{"compound": "Ba2GaTe4 (barium gallium telluride)", "space_group": "P21/m, #11", "method": "r2SCAN meta-GGA", "calculated band gap E_g [eV]": 0.00}